crystal & space group & system & method & remark & result \\
\hline
Y4SnTe4 & C2/m & - & OFR2 & - & DOS near E$_F$ (about ±0.2 eV) 0.081 states/eV per atom \\
Cd$_3$NbAu$_4$ intermetallic & P4/mmm & in the unit cell of Mg$_3$NbAu$_4$ & HISS & - & DOS near E$_F$ (about ±0.2 eV) 0.342 states/eV per atom \\
ScZn$_2$Ga intermetallic & Cmcm & in the unit cell of YZn$_2$Ga & DFT (PBEsol) & - & DOS near E$_F$ (about ±0.2 eV) 0.371 states/eV per atom \\
MnCo$_2$Pb intermetallic & Fm-3m & uniaxially strained by +0.75% along [001] & PBEsol+SOC & - & DOS near E$_F$ (about ±0.2 eV) 0.366 states/eV per atom; largest atomic spin magnetic moment 3.228 μ_B; maximum absolute local orbital moment 0.042 μ_B \\
full-Heusler Co$_2$FeGa & - & at 6 gigapascals & DFT (PBEsol) & - & DOS near E$_F$ (about ±0.2 eV) 0.299 states/eV per atom; average Fermi velocity 5.723 10⁵ m/s; DOS spin polarization near E$_F$ 42.72 %; G$_{VRH}$ 105.4 GPa; Hill Young's modulus E$_H$ 276.4 GPa; C$_{11}$ 317.2 GPa \\
SnP & R-3m & - & r²SCAN+D3(BJ) & - & DOS near E$_F$ (about ±0.2 eV) 0.038 states/eV per atom; G$_{VRH}$ 23.59 GPa; Hill Young's modulus E$_H$ 58.38 GPa; C$_{11}$ 110.3 GPa; C$_{12}$ 30.42 GPa; C$_{13}$ 13.79 GPa \\
C$_2$N$_2$NbZr$_3$ & R-3m & - & optPBE-vdW & - & DOS near E$_F$ (about ±0.2 eV) 0.320 states/eV per atom \\
cesium sodium vanadium iodide Cs$_2$NaVI$_6$ & P-3m1 & [1-100]–[0001] shear strain: +4.5% & DFT (PBEsol) & doubtful: the average over energy may be far from the value at the Fermi level itself, and can even change the other way & DOS near E$_F$ (about ±0.2 eV) 0.705 states/eV per atom \\
Co$_2$CuIn$_2$ intermetallic & I4/mmm & uniaxially strained by -1.2% along [100] & vdW-DF2 & - & DOS near E$_F$ (about ±0.2 eV) 0.908 states/eV per atom; DOS spin polarization near E$_F$ -61.04 %; largest atomic spin magnetic moment 1.383 μ_B \\
IrCo$_4$Al$_5$ intermetallic & P4/mmm & - & DFT (PBEsol) & - & DOS near E$_F$ (about ±0.2 eV) 0.439 states/eV per atom; G$_{VRH}$ 121.0 GPa; Hill Young's modulus E$_H$ 303.1 GPa; C$_{11}$ 318.7 GPa; C$_{12}$ 158.8 GPa; C$_{13}$ 134.5 GPa \\
LaCuGa$_3$ intermetallic & I4mm & uniaxially strained by -1% along [110] & TPSS & - & DOS near E$_F$ (about ±0.2 eV) 0.311 states/eV per atom \\
In2Bi & Fm-3m & - & DFT-LDA & - & DOS near E$_F$ (about ±0.2 eV) 0.750 states/eV per atom \\